First-principles data

Sn$_2$SbO$_6$ in P4$_2$/mnm | r2SCAN | unscreened intraband plasma energy 2.66 eV | lowest bare plasma energy over all polarisations 2.45 eV | ħω of the lowest plasmon 1.30 eV | optical transparency window width ΔE above the plasmon 0.33 eV | solar absorptance α$_s$ (opaque) 74 % | daylight transmittance of a 10 nm film 79 %
Ti$_4$NiC$_2$ in Cmcm | r2SCAN | unscreened intraband plasma energy 3.15 eV | lowest bare plasma energy over all polarisations 1.59 eV | ħω of the lowest plasmon 18.32 eV | solar absorptance α$_s$ (opaque) 46 % | daylight transmittance of a 10 nm film 29 % | hyperbolic spectral bandwidth Δ(ħω) 0.00 eV